Calculated properties

Sr2NbMoO6 (P21/c); r²SCAN+U; shear modulus: 81.6 GPa; elastic modulus (E): 211 GPa; Poisson's ratio: 0.29; crystallographic density D_x: 5.83 g/cc; modulus of hydrostatic compression: 169 GPa; elastic anisotropy (universal index): 0.20